Compound; Space group; Method; Average electron effective mass [m_0]
NbIrPb; F-43m; r2SCAN meta-GGA; 0.26
ZrTeHI; R3m; HISS; 0.63